Simulation summary

Formula	System	Method	Magnetisation integrated within the H's atomic spheres at t = 3.42 fs [Bohr magnetons]	Magnetisation integrated within the H's atomic spheres at t = 10.81 fs [Bohr magnetons]	Magnetisation integrated within the H's atomic spheres at t = 30.18 fs [Bohr magnetons]	Magnetisation integrated within the H's atomic spheres at t = 50.49 fs [Bohr magnetons]	Magnetisation integrated within the H's atomic spheres at t = 79.04 fs [Bohr magnetons]
hydrogen-terminated silicon (110) surface with one H on each topmost atom	recoil ejection of H from the surface, kick 50° from the outward normal at a random open azimuth to the outermost H, which has 1 H-Si bond to the surface, 1.25 nm² cell at 0 K, single trajectory after a 4.133 eV recoil	r²SCAN molecular dynamics	0.00	0.33	0.37	0.38	0.38